Q: What does rev-vdW-DF2 give for the reaction Rh(EtCp)(cod)* → Rh(cod)* + (EtCp)* on Rh(211) precovered with 7.3 CO per nm² (1.78 nm² cell, cod: 1,5-cyclooctadiene) (remark: this method missed its lab check on clean surfaces' barriers; the clean surface was searched harder than the layer)?
A: The change in apparent activation energy relative to the clean surface, both measured from the gas phase is 1.42 eV.

Task: estimate the harmonic transition-state theory on optB88-vdW//rev-vdW-DF2 result for the reaction Mo(CH2CHCH2)Cp(CO)2* → Mo(cyclo[CCHCHCHCH])(CH2CHCH2)(CO)2* + H* on Mo(110) (remark: the same calculation in rev-vdW-DF2 missed its lab check on barriers; an adsorbate's ring lies on the surface, and has nearly left its metal; it probably has a faster way to split).
Answer: log10 k_b (s⁻¹ per site, unit coverages) at 300 °C -3.1

Q: What does HSE give for an Al atom (bonded to 4 O at 1.75 to 1.79 Å; 3.2 Å from the defect's centre; 1.7 Å into the amorphous Al2O3 from the interface) at a Si dangling bond (backed by two Si and one O) with P in place of the Si (charge -1; spin moment 1 μB; 0.8 Å into the Si from the interface) in a stack of Al2O3 on (001)-oriented Si (remark: one small model of the interface; includes a wider rearrangement of the stack)?
A: The ground-state intrinsic atomic orbital (IAO) charge on the aluminum atom is 1.31 e.

Q: What does r²SCAN give for interstitial hydrogen in a monoclinic HfO2(010) stack between Mo(110) electrodes (in monoclinic HfO2, 3.5 Å from the outermost electrode plane at interface 1, 9.4×10¹³ cm⁻²) (remark: one site in one model; the defect moves or rebonds away from this site; only one void was searched; not checked against measurements)?
A: The defect formation energy, E_F set by the metal electrode, μ from the total energy of the H2 molecule is 0.42 eV.

Task: estimate the rev-vdW-DF2 result for an ordered monolayer of the amine C10H6F17N (R-NH2 → RNH2*, R = 1H,1H,2H,2H-perfluorodecyl) on adsorbate-free β-phase Ga2O3(010) (remark: this kind of calculation missed its lab check).
Answer: surface density that minimises the energy per molecule, of the two values 1.46 and 2.91 1.46 molecules/nm²

Q: What does r²SCAN give for Br bound to the Co vacancy in cobalt aluminide (Pm-3m, no. 221) (Br coordinated by 8 Al and 6 Co) (remark: run without spin, though r2SCAN would give the crystal moments)?
A: The Br Bader charge is -1.25 e and the QTAIM atomic basin volume of Br is 19.0 Å^3.

Task: estimate the r2SCAN with semicore states result for an In atom (bonded to 6 O at 2.17 to 2.29 Å) in amorphous In-Zn-O with In:Zn = 1:5 (defect-free, melt-quenched sample 4) (remark: such values missed their lab check, which had only other elements; a learned potential made the glass).
Answer: QCC C_Q for In-115 133 MHz

Q: What does harmonic transition-state theory on r2SCAN+rVV10//rev-vdW-DF2 give for the reaction CH3CH(CH3)OH* → CH3C(CH3)OH* + H* on Ru(0001) precovered with 1.3 PhEt per nm² (1.59 nm² cell, PhEt: ethylbenzene) (remark: the same calculation in rev-vdW-DF2 missed its lab check on clean surfaces' barriers; may be too fast, as any rise to the separated fragments isn't counted)?
A: The log10 of the forward rate constant in s⁻¹ at 200 °C is 6.2, the log10 of the forward rate constant in s⁻¹ at 300 °C is 7.3 and the log10 of the forward rate constant in s⁻¹ at 400 °C is 8.0.

Task: estimate the PW6B95-D3(BJ)//ωB97X-D3(BJ) result for the pre-reaction complex of the gas-phase protolysis WOCl3F + HF → WOCl2F2 + HCl (multiplicity = 1) (remark: not checked against measurements).
Answer: ΔH(298 K) relative to separated reactants -28.5 kJ/mol

Task: estimate the r²SCAN result for an O atom (bonded to 2 In and 1 Ga; 2.83 Å from the defect) at an O vacancy holding one H (charge -1; as H on metal; the missing O was bonded to 2 In and 2 Ga; nearest metals In at 1.6 Å, In at 2.0 Å, Ga at 2.2 Å, Ga at 3.0 Å and Ga at 3.3 Å) in amorphous In-Ga-O with In:Ga = 2:1 (remark: not checked against measurements; a learned potential made the glass; it may ionize in a larger cell; metals trap two of the electrons, and in HSE06 such forms are almost never as stable as charge +1; includes a lasting rearrangement of the glass; without the cell's charged background, about 0.2 eV higher per unit of positive charge; with the core hole its sign may differ).
Answer: O 1s binding energy shift without final-state effects, relative to the O average in the defect-free film -0.19 eV and initial-state chemical shift of the O 1s XPS binding energy from the same atom's defect-free value 0.01 eV

Q: What does PBEsol + non-self-consistent spin-orbit coupling on rescaled r2SCAN geometries give for a free-standing (110) slab, 2.33 nm thick, of OsAl (Pm-3m, no. 221) (conduction along [001] at 300 K, 11 atomic planes thick) (remark: not checked against measurements)?
A: The ballistic conductance per unit width G/W is 32.3 G₀/nm, the ballistic conductance per unit cross-sectional area is 1.08 ×10¹⁵ S/m², the ballistic G/A as a fraction of the bulk value is 0.888 and the fraction of bulk conductivity at the same constant scattering time is 0.688.

Q: What does DD-PBE0 give for a molecule of N2 occupying an interstice in an amorphous oxide of Ga and Zn in the atomic ratio 1:1 (remark: a learned potential made the glass; not checked against measurements; a lower hop is often missed; one hop doesn't show how mobile it is)?
A: The standard deviation of the lowest single-hop N2 migration barrier over void-adjacent sites in charge state 0 is 0.41 eV.